Simulation summary

| Compound | System | Functional | ¹⁷O Fermi contact term [MHz] | ¹⁷O anisotropic HFCC A_aniso (A∥ = A_iso + 2A_aniso) [MHz] | eQV_zz/h at the ¹⁷O nucleus [MHz] | Asymmetry parameter of the electric-field-gradient (EFG) tensor | Voronoi spin population of the atom [electrons] | s contribution to the site's PAW-sphere spin magnetisation [electrons] |
|---|---|---|---|---|---|---|---|---|
| baddeleyite (zirconium oxide) | carbon–hafnium complex (C_O–Hf_Zr), charge +3, spin 1/2, on the O site with 3 Zr at a mean 2.09 Å, about C1 symmetry, nucleus: O with 1 C at 1.38 Å and 2 Zr at 2.21 to 2.22 Å, 1.38 Å from the atom with the most spin | HSE06 | -11.5 | -18.6 | -7.25 | 0.60 | 0.106 | 0.002 |